* tetragonal MoNi$_2$Zn (P4/mmm): PET-OMat-S (machine-learned potential) lowest optical-branch frequency at the BZ center (negative for an imaginary mode) 138.7 1/cm
* orthorhombic W$_2$TiMoSe$_8$ (Pmm2), +2.25% [010]/[100] shear strain: r2SCAN+rVV10 lowest optical-branch frequency at the BZ center (negative for an imaginary mode) 20.94 1/cm